Computed values

1. hafnium tungstate (HfW2O8) in P-3m1: HSE06+D3(BJ) (remark: doubtful) hole conductivity effective mass (directional harmonic mean) 3.419 m0
2. IrAsS in Pmn21: DFT (PBEsol) hole conductivity effective mass (directional harmonic mean) 0.442 m0, modulus of rigidity (Hill average) 101.8 GPa, Hill Young's modulus E_H 256.9 GPa, median optical transition energy 4.000 eV, Hill-averaged Poisson ratio 0.262
3. silver tetrathioarsenate (Ag3AsS4) in Pmn2_1, under biaxial strain of +2% in the (100) plane: r2SCAN meta-GGA hole conductivity effective mass (directional harmonic mean) 0.910 m0, E_strained − E_unstrained 4.240 meV/atom, average in-plane stress (tensile positive) 1.533 GPa
4. C10H6Ga2F4N4 in C2/m, under uniaxial strain of +3% in the [001] direction: r²SCAN+rVV10 (remark: doubtful) hole conductivity effective mass (directional harmonic mean) 3.018 m0
5. ordered Sc0.25Ga0.5Al0.25N in Pm, +4.5% shear, axes [100] and [010]: GLLB-SC (remark: doubtful) hole conductivity effective mass (directional harmonic mean) 0.851 m0
6. K2SI3Br3 in Fmm2, under biaxial strain of +0.8% in the (001) plane: DFT (PBEsol) (remark: doubtful) hole conductivity effective mass (directional harmonic mean) 0.707 m0
7. Hg2NCl in P6_3/mmc: DFT (PBEsol) hole conductivity effective mass (directional harmonic mean) 0.944 m0, modulus of rigidity (Hill average) 9.86 GPa, Hill Young's modulus E_H 28.03 GPa, elastic stiffness c11 72.63 GPa, elastic stiffness c12 54.07 GPa
8. scandium sesquitelluride (Sc2Te3) in Fmm2: TASK hole conductivity effective mass (directional harmonic mean) 0.366 m0
9. Zn4BeSe3Te2 in Imm2: r2SCAN meta-GGA hole conductivity effective mass (directional harmonic mean) 0.306 m0
10. SiO2 in Cc, +0.75% biaxial strain in the (001) plane: SCAN+rVV10 (remark: doubtful) hole conductivity effective mass (directional harmonic mean) 2.465 m0
11. LiSeAsS in Cm: DFT-LDA hole conductivity effective mass (directional harmonic mean) 0.194 m0, median optical transition energy 1.017 eV
12. Ge4Sb2S7 in R-3m, -3% strain along [1-100], no Poisson relaxation: r²SCAN+rVV10 (remark: doubtful: the gap is so narrow that the bands may be inverted) hole conductivity effective mass (directional harmonic mean) 0.408 m0
13. C4H3OsO4P in Cc, keeping the C4H3FeO4P lattice: HSE06+D3 (remark: doubtful: two programs disagree under rVV10) hole conductivity effective mass (directional harmonic mean) 5.691 m0
14. InSbSSe2 in P3m1, under uniaxial strain of +0.5% in the [11-20] direction: rev-vdW-DF2 hole conductivity effective mass (directional harmonic mean) 0.446 m0, median optical transition energy 2.852 eV, E_strained − E_unstrained 0.103 meV/atom, uniaxial stress σ (positive in tension) 0.285 GPa
15. MgHg2SeTe2 in P3m1: r2SCAN meta-GGA (remark: doubtful: the gap is so narrow that the bands may be inverted) hole conductivity effective mass (directional harmonic mean) 0.073 m0
16. C9H9ClN2O2 in P-1, under biaxial strain of +1.6% in the (001) plane: r²SCAN+D3(BJ) hole conductivity effective mass (directional harmonic mean) 2.709 m0, E_strained − E_unstrained 0.251 meV/atom, average in-plane stress (tensile positive) 0.270 GPa
17. K2NaUBr6 in Fm-3m: r2SCAN meta-GGA (remark: doubtful) hole conductivity effective mass (directional harmonic mean) 7.716 m0
18. Sr3Sb2O4Te2 in R-3m: r²SCAN+D3(BJ) hole conductivity effective mass (directional harmonic mean) 0.277 m0
19. ZnAg2SiSe2Te2 in C2, under uniaxial strain of +1% in the [100] direction: DFT (PBEsol) (remark: doubtful: the gap is so narrow that the bands may be inverted) hole conductivity effective mass (directional harmonic mean) 0.314 m0
20. In2GeS5 in P1: SCAN hole conductivity effective mass (directional harmonic mean) 0.879 m0
21. InAl3STe5 in Cm: rMS-RPBEl hole conductivity effective mass (directional harmonic mean) 0.476 m0
22. CdK4As2 in R-3m: LAK hole conductivity effective mass (directional harmonic mean) 2.021 m0
23. C8H6I4 in P-1, 3 GPa: TASK hole conductivity effective mass (directional harmonic mean) 0.858 m0
24. C18H4Cl4As4S4 in P-1, under uniaxial strain of -1.5% in the [001] direction: r²SCAN+D4 (remark: doubtful) hole conductivity effective mass (directional harmonic mean) 2.443 m0